{"formula": "a free-standing (001) film of 6 cation layers cut from antipolar orthorhombic (Pbca) HfO2", "case": "indexed on a 10.0 × 5.2 × 5.0 Å cell, bare, doped with 2 La for Hf and 1 O vacancy per 52 Å² cell, dopants in the middle layers", "xc": "r²SCAN+rVV10", "remark": "not checked against measurements", "average bond-vector distortion on doping, cation layer 1 from the surface, two-face average [Å]": 0.05, "average bond-vector distortion on doping, cation layer 2 from the surface, two-face average [Å]": 0.16, "average bond-vector distortion on doping, cation layer 3 from the surface, two-face average [Å]": 0.31}
{"formula": "free-standing HfO2 slab (parent phase: monoclinic P21/c, orientation: (-111), cation layers: 6)", "case": "bare, doped with 1 Al for Hf and 1 F for O per 44 Å² cell, dopants in the outermost cation layer", "xc": "r²SCAN+rVV10", "remark": "not checked against measurements", "mean bond-vector displacement upon doping in cation plane 1 from the face nearest the dopants [Å]": 0.33, "mean bond-vector displacement upon doping in cation plane 2 from the face nearest the dopants [Å]": 0.15, "mean bond-vector displacement upon doping in cation plane 3 from the face nearest the dopants [Å]": 0.05, "mean bond-vector displacement upon doping in cation plane 4 from the face nearest the dopants [Å]": 0.03, "mean bond-vector displacement upon doping in cation plane 5 from the face nearest the dopants [Å]": 0.01, "mean bond-vector displacement upon doping in cation plane 6 from the face nearest the dopants [Å]": 0.01}
{"formula": "free-standing (101) slab of tetragonal (P42/nmc) ZrO2 with 6 cation layers", "case": "indexed on a 3.6 × 3.6 × 5.2 Å cell, bare, doped with 2 Sc for Zr and 1 O vacancy per 45 Å² cell, dopants in the second cation layer", "xc": "r²SCAN+rVV10", "remark": "not checked against measurements; the doped film is only metastable", "mean bond-vector displacement upon doping in cation plane 1 from the face nearest the dopants [Å]": 0.52, "mean bond-vector displacement upon doping in cation plane 2 from the face nearest the dopants [Å]": 0.30, "mean bond-vector displacement upon doping in cation plane 3 from the face nearest the dopants [Å]": 0.09, "mean bond-vector displacement upon doping in cation plane 4 from the face nearest the dopants [Å]": 0.02, "mean bond-vector displacement upon doping in cation plane 5 from the face nearest the dopants [Å]": 0.01, "mean bond-vector displacement upon doping in cation plane 6 from the face nearest the dopants [Å]": 0.03}
{"formula": "a free-standing (111) film of 6 cation layers cut from monoclinic (P21/c) ZrO2", "case": "bare, doped with 2 Al for Zr and 1 O vacancy per 49 Å² cell, dopants in the second cation layer", "xc": "r²SCAN+rVV10", "remark": "not checked against measurements", "mean bond-vector displacement upon doping in cation plane 1 from the face nearest the dopants [Å]": 0.75, "mean bond-vector displacement upon doping in cation plane 2 from the face nearest the dopants [Å]": 0.54, "mean bond-vector displacement upon doping in cation plane 3 from the face nearest the dopants [Å]": 0.08, "mean bond-vector displacement upon doping in cation plane 4 from the face nearest the dopants [Å]": 0.03, "mean bond-vector displacement upon doping in cation plane 5 from the face nearest the dopants [Å]": 0.01, "mean bond-vector displacement upon doping in cation plane 6 from the face nearest the dopants [Å]": 0.00}
{"formula": "free-standing (101) slab of tetragonal (P42/nmc) ZrO2 with 6 cation layers", "case": "indexed on a 3.6 × 3.6 × 5.2 Å cell, bare, doped with 1 Ti for Zr per 45 Å² cell, dopants in the outermost cation layer", "xc": "r²SCAN+rVV10", "remark": "not checked against measurements", "mean bond-vector displacement upon doping in cation plane 1 from the face nearest the dopants [Å]": 0.40, "mean bond-vector displacement upon doping in cation plane 2 from the face nearest the dopants [Å]": 0.17, "mean bond-vector displacement upon doping in cation plane 3 from the face nearest the dopants [Å]": 0.05, "mean bond-vector displacement upon doping in cation plane 4 from the face nearest the dopants [Å]": 0.01, "mean bond-vector displacement upon doping in cation plane 5 from the face nearest the dopants [Å]": 0.01, "mean bond-vector displacement upon doping in cation plane 6 from the face nearest the dopants [Å]": 0.01}
{"formula": "a free-standing (001) film of 6 cation layers cut from polar orthorhombic (Pca21) Hf0.5Zr0.5O2", "case": "polar axis c, Hf and Zr in alternate planes, 1×2 cell, with 2 × (OH⁻ added on the positive face and H⁺ added on the negative face), doped with 1 Zn for Hf and 1 O vacancy per 53 Å² cell, dopants in the middle layers", "xc": "r²SCAN+rVV10", "remark": "not checked against measurements; the doped film is only metastable", "dopant-induced mean bond-vector change of cation layer 1 (layers counted from the polarization's positive face) [Å]": 0.51, "dopant-induced mean bond-vector change of cation layer 2 (layers counted from the polarization's positive face) [Å]": 0.46, "dopant-induced mean bond-vector change of cation layer 3 (layers counted from the polarization's positive face) [Å]": 0.27, "dopant-induced mean bond-vector change of cation layer 4 (layers counted from the polarization's positive face) [Å]": 0.07, "dopant-induced mean bond-vector change of cation layer 5 (layers counted from the polarization's positive face) [Å]": 0.03, "dopant-induced mean bond-vector change of cation layer 6 (layers counted from the polarization's positive face) [Å]": 0.01}
{"formula": "free-standing (101) slab of tetragonal (P42/nmc) ZrO2 with 6 cation layers", "case": "indexed on a 3.6 × 3.6 × 5.2 Å cell, with 2 H2O taken up on each face, doped with 2 Gd for Zr and 1 O vacancy per 45 Å² cell, dopants in the second cation layer", "xc": "r²SCAN+rVV10", "remark": "not checked against measurements; includes a lasting rearrangement of the host", "mean bond-vector displacement upon doping in cation plane 1 from the face nearest the dopants [Å]": 0.68, "mean bond-vector displacement upon doping in cation plane 2 from the face nearest the dopants [Å]": 0.42, "mean bond-vector displacement upon doping in cation plane 3 from the face nearest the dopants [Å]": 0.10, "mean bond-vector displacement upon doping in cation plane 4 from the face nearest the dopants [Å]": 0.04, "mean bond-vector displacement upon doping in cation plane 5 from the face nearest the dopants [Å]": 0.02, "mean bond-vector displacement upon doping in cation plane 6 from the face nearest the dopants [Å]": 0.01}
{"formula": "free-standing (101) slab of tetragonal (P42/nmc) ZrO2 with 6 cation layers", "case": "indexed on a 3.6 × 3.6 × 5.2 Å cell, with 2 H2O taken up on each face, doped with 2 La for Zr and 1 O vacancy per 45 Å² cell, dopants in the middle layers", "xc": "r²SCAN+rVV10", "remark": "not checked against measurements", "average bond-vector distortion on doping, cation layer 1 from the surface, two-face average [Å]": 0.15, "average bond-vector distortion on doping, cation layer 2 from the surface, two-face average [Å]": 0.18, "average bond-vector distortion on doping, cation layer 3 from the surface, two-face average [Å]": 0.39}
{"formula": "vacuum-separated HfO2 (001) slab containing 6 cation planes and constructed from the non-centrosymmetric orthorhombic structure (space group Pca2_1)", "case": "polar axis c, 1×2 cell, with 2 × (OH⁻ added on the positive face and H⁺ added on the negative face), doped with 2 Dy for Hf and 1 O vacancy per 52 Å² cell, dopants in the outermost cation layer at the polarization's positive face", "xc": "r²SCAN+rVV10", "remark": "not checked against measurements; includes a lasting rearrangement of the host", "dopant-induced mean bond-vector change of cation layer 1 (layers counted from the polarization's positive face) [Å]": 0.71, "dopant-induced mean bond-vector change of cation layer 2 (layers counted from the polarization's positive face) [Å]": 0.26, "dopant-induced mean bond-vector change of cation layer 3 (layers counted from the polarization's positive face) [Å]": 0.08, "dopant-induced mean bond-vector change of cation layer 4 (layers counted from the polarization's positive face) [Å]": 0.03, "dopant-induced mean bond-vector change of cation layer 5 (layers counted from the polarization's positive face) [Å]": 0.01, "dopant-induced mean bond-vector change of cation layer 6 (layers counted from the polarization's positive face) [Å]": 0.01}
{"formula": "vacuum-separated Hf0.5Zr0.5O2 (001) slab containing 6 cation planes and constructed from the non-centrosymmetric orthorhombic structure (space group Pca2_1)", "case": "polar axis c, Hf and Zr in alternate planes, 1×2 cell, with 2 × (OH⁻ added on the positive face and H⁺ added on the negative face), doped with 1 Si for Hf per 53 Å² cell, dopants in the outermost cation layer at the polarization's positive face", "xc": "r²SCAN+rVV10", "remark": "not checked against measurements", "dopant-induced mean bond-vector change of cation layer 1 (layers counted from the polarization's positive face) [Å]": 0.23, "dopant-induced mean bond-vector change of cation layer 2 (layers counted from the polarization's positive face) [Å]": 0.11, "dopant-induced mean bond-vector change of cation layer 3 (layers counted from the polarization's positive face) [Å]": 0.04, "dopant-induced mean bond-vector change of cation layer 4 (layers counted from the polarization's positive face) [Å]": 0.01, "dopant-induced mean bond-vector change of cation layer 5 (layers counted from the polarization's positive face) [Å]": 0.01, "dopant-induced mean bond-vector change of cation layer 6 (layers counted from the polarization's positive face) [Å]": 0.00}
{"formula": "vacuum-separated Hf0.5Zr0.5O2 (111) slab containing 6 cation planes and constructed from the non-centrosymmetric orthorhombic structure (space group Pca2_1)", "case": "polar axis c, Hf and Zr in alternate planes, with 1 × (OH⁻ added on the positive face and H⁺ added on the negative face), doped with 1 La for Hf and 1 interstitial H per 45 Å² cell, dopants in the outermost cation layer at the polarization's negative face", "xc": "r²SCAN+rVV10", "remark": "not checked against measurements", "dopant-induced mean bond-vector change of cation layer 1 (layers counted from the polarization's positive face) [Å]": 0.00, "dopant-induced mean bond-vector change of cation layer 2 (layers counted from the polarization's positive face) [Å]": 0.00, "dopant-induced mean bond-vector change of cation layer 3 (layers counted from the polarization's positive face) [Å]": 0.00, "dopant-induced mean bond-vector change of cation layer 4 (layers counted from the polarization's positive face) [Å]": 0.01, "dopant-induced mean bond-vector change of cation layer 5 (layers counted from the polarization's positive face) [Å]": 0.08, "dopant-induced mean bond-vector change of cation layer 6 (layers counted from the polarization's positive face) [Å]": 0.35}
{"formula": "vacuum-separated ZrO2 (001) slab containing 6 cation planes and constructed from the antipolar orthorhombic structure (space group Pbca)", "case": "indexed on a 10.1 × 5.3 × 5.1 Å cell, bare, doped with 2 Y for Zr and 1 O vacancy per 53 Å² cell, dopants in the middle layers", "xc": "r²SCAN+rVV10", "remark": "not checked against measurements; the doped film is only metastable", "average bond-vector distortion on doping, cation layer 1 from the surface, two-face average [Å]": 0.23, "average bond-vector distortion on doping, cation layer 2 from the surface, two-face average [Å]": 0.20, "average bond-vector distortion on doping, cation layer 3 from the surface, two-face average [Å]": 0.28}